WV (Cmme) was studied in GGA-PBEsol, where its theoretical band gap equals 0.00 eV.